hydrogenated a-SiCN containing 21 atom % H (Si₄₆N₃₂C₂₆H₂₈ supercell), reaction Si-C + NH3 → Si-NH2 + H-C of one molecule with one Si-C bond, at one 1.96 Å bond picked for a low transition state, with the attacked Si bonded to 1 H and 3 C, and the leaving C to 4 Si at angles of 87°, 99° and 117° to the bond, with the molecule beside it, before it reacts by r2SCAN+rVV10 (remark: the glass is a bond-switching model) => distance between the attacked Si and the leaving C 1.95 Å, distance between the attacked Si and the N of the molecule 3.67 Å, distance d(N–H) between the molecule's N and the H being transferred 1.02 Å, distance of the transferred hydrogen atom from the leaving carbon atom 5.95 Å